{"formula": "amorphous oxide of In and Zn in the atomic ratio 2:1", "case": "In atom (bonded to 5 O; 2.50 Å from the defect) at an O vacancy holding one H (charge +1; as H on metal; the missing O was bonded to 3 In; nearest metals In at 2.1 Å, In at 2.2 Å, In at 2.5 Å, Zn at 3.1 Å and Zn at 3.1 Å)", "xc": "r²SCAN", "remark": "such values missed their lab check, which had only other elements; a learned potential made the glass", "quadrupole coupling C_Q of ¹¹⁵In [MHz]": 205, "field-gradient asymmetry η": 0.20}
{"formula": "reaction HCl* → Cl* + H* on Si-terminated NbSi2(10-12) precovered with 13.7 O per nm²", "case": "slab cell with a surface area of 1.53 nm²", "xc": "RPBE//rev-vdW-DF2", "remark": "the surface itself rearranges; the layer rearranges into a lower form than its reference; the layer has a lower arrangement that the search missed; counts from the reactant's rearranged layer; the top may be too high, as its layer is in a higher form than the reactant's; may include a further rebuilding of the surface; a lower path, on which other bonds change too, may exist; no saddle, as the path falls straight to the products", "energy of the proposed path's top above the separately adsorbed products [eV]": 2.29}
{"formula": "Au monomer on bare RuAl(110)", "xc": "RPBE", "remark": "the same calculation in r2SCAN+rVV10 missed its lab check on barriers", "hopping diffusion barrier in the easiest direction [eV]": 0.209}
{"formula": "m-hafnium dioxide", "case": "Nb substitutional on Hf next to a Zr substitutional on Hf, charge -1, spin 1, about C1 symmetry, nucleus: Hf with 7 O at 2.04 to 2.26 Å, 3.41 Å from the atom with the most spin", "xc": "HSE06", "remark": "hardly checked against measurements for such a metal; the isotropic part lacks core polarization", "isotropic ¹⁷⁷Hf hyperfine coupling a [MHz]": 5.67, "axial ¹⁷⁷Hf hyperfine coupling b (A∥ = a + 2b) [MHz]": -0.13}
{"formula": "a single Cl adatom on bare TaC(100)", "xc": "transition-state theory on rev-vdW-DF2 with r2SCAN+rVV10's prefactor", "remark": "the same calculation in r2SCAN+rVV10 missed its lab check on barriers", "rate per path of hopping in the easiest direction (25 °C) [s⁻¹]": 36000, "rate per path of hopping in the easiest direction (100 °C) [s⁻¹]": 1.4e+06, "rate per path of hopping in the easiest direction (250 °C) [s⁻¹]": 8.9e+07, "rate per path of hopping in the easiest direction (400 °C) [s⁻¹]": 8.9e+08}
{"formula": "clean Si-Co-Si trilayer-terminated CoSi2(111)", "case": "Mo atom (bonded to O and 4 Cl, and to Si and Co of the surface) of intact adsorbed MoOCl4, at a coverage of 0.91/nm²", "xc": "RPBE ΔSCF on r2SCAN+rVV10 geometries", "remark": "not checked against measurements; partly dissociated, with a bond stretched by over 18%; at best metastable, as a reacted form is lower; about the mean of a spin-split line; less sure for a transition metal in a compound", "core-level Mo 3d5/2 binding-energy shift (relative to Mo bonded to O and 4 Cl in gaseous MoOCl4, after adding the adsorbate-free surface's work function) [eV]": -6.11}
{"formula": "monoclinic cobalt monogermanide", "sg": "C2/m", "case": "monocrystalline with (001) top facet, current flow in the plane of that facet and normal to [010], zero surface specularity", "xc": "r2SCAN + a Boltzmann size-effect model", "remark": "not checked against measurements; its bulk resistivity comes from a calculation that missed its lab check", "thin-film resistivity at 295 K (5 nm thick) [μΩ cm]": 71.9, "thin-film resistivity at 295 K (10 nm thick) [μΩ cm]": 60.3, "thin-film resistivity at 295 K (20 nm thick) [μΩ cm]": 54.6}
{"formula": "O vacancy filled by one H in amorphous In-Hf-Zn oxide, In:Hf:Zn atomic ratio 3:1:2", "case": "EF at the conduction band edge, referenced to half the total energies of O2 and H2", "xc": "HSE06 (relaxed in HSE06)", "remark": "a learned potential made the glass; not checked against measurements", "standard deviation over sites of the formation energy (charge +1) [eV]": 0.27}